{"compound": "ZnTiIrGa", "space_group": "F-43m", "method": "LC-ωPBE", "computed VBM–CBM gap [eV]": 4.60}
{"compound": "SrMg2InSn", "space_group": "I4mm", "system": "+3.6% shear, axes [110] and [001]", "method": "HSE", "minimum optical phonon frequency ω_min at the Γ point (imaginary modes negative) [1/cm]": 72.35}
{"compound": "Zr3IrCoNiAl3", "space_group": "P-6", "method": "WC", "ΔEf [eV/atom]": -0.73}
{"compound": "MgScTa", "space_group": "P3m1", "method": "PET-MAD-S 1.6 (machine-learned potential)", "ΔEf [eV/atom]": 0.16}
{"compound": "BaIBr (barium bromoiodide)", "space_group": "F-43m", "method": "HSE06+BSE", "refractive index at 589 nm including excitonic effects": 2.100}
{"compound": "WSe3", "space_group": "Pm-3m", "system": "+1.6% biaxial strain in the (001) plane", "method": "PET-OMAD-S (machine-learned potential)", "strain energy [meV atom⁻¹]": 9.233, "mean in-plane normal stress in the tension-positive convention [GPa]": 2.978}
{"compound": "Y3PdAg2", "space_group": "C2/m", "method": "GGA-PBEsol", "average volume per atom [Å3/atom]": 22.2}
{"compound": "ordered In0.5Ga0.5BN2", "space_group": "I-42m", "system": "+1.6% strain applied along the [001] axis", "method": "PBEsol on HSE06 bands + spin-orbit coupling", "mean mobility of electrons over crystal directions at 300 K [cm² V⁻¹ s⁻¹]": 597.8, "electron mobility parallel to the applied stress at 300 K [cm² V⁻¹ s⁻¹]": 634.0, "μn (⊥ stress, avg., 300 K) [cm² V⁻¹ s⁻¹]": 579.7, "isotropically averaged hole mobility (T = 300 K) [cm² V⁻¹ s⁻¹]": 82.39, "hole mobility along the stress direction at 300 K [cm² V⁻¹ s⁻¹]": 80.64, "average μh normal to the stress axis at 300 K [cm² V⁻¹ s⁻¹]": 83.27}
{"compound": "YNbO4 (yttrium niobate)", "space_group": "C2/m", "method": "r²SCAN", "minimum optical phonon frequency ω_min at the Γ point (imaginary modes negative) [1/cm]": -47.72, "direction-averaged optical dielectric constant": 3.978, "mean long-wavelength refractive index": 1.994}
{"compound": "MnGaSn", "space_group": "I4mm", "system": "+0.5% biaxial strain in the (001) plane", "method": "HISS", "computed VBM–CBM gap [eV]": 0.00}
{"compound": "HfRu2B2", "space_group": "I4/mmm", "system": "external pressure of 12 GPa", "method": "r²SCAN", "minimum optical phonon frequency ω_min at the Γ point (imaginary modes negative) [1/cm]": 133.6}
{"compound": "LaY2Rh3C6", "space_group": "C2", "method": "SevenNet-l3i5 (machine-learned potential)", "shear modulus (VRH average) [GPa]": 51.58, "Hill Young's modulus EH [GPa]": 137.3, "highest Gamma-point phonon wavenumber of the calculated cell [1/cm]": 1420, "mixing energy relative to YRhC2 and LaRhC2 in the Amm2 structure [meV atom⁻¹]": 6.830, "ν_VRH": 0.331, "polycrystalline P-wave velocity [km s⁻¹]": 5.458}
{"compound": "ordered Mg0.5Cd0.25Zn0.25O", "space_group": "P4mm", "system": "-4.5% biaxial (001) strain at constant perpendicular cell length", "method": "B3LYP", "computed VBM–CBM gap [eV]": 2.39}
{"compound": "ZrPt2Zn", "space_group": "P4/mmm", "method": "BEEF-vdW", "remark": "without LO-TO splitting", "highest-frequency Γ mode without LO–TO splitting [1/cm]": 203}
{"compound": "ZnGaAlSeTe3", "space_group": "P1", "system": "with the lattice vectors of ZnInAlSeTe3", "method": "HSE12", "remark": "without LO-TO splitting", "highest-frequency Γ mode without LO–TO splitting [1/cm]": 330}
{"compound": "ZrAlGe", "space_group": "P-62m", "method": "PET-OMat-S (machine-learned potential)", "remark": "without LO-TO splitting", "highest-frequency Γ mode without LO–TO splitting [1/cm]": 288}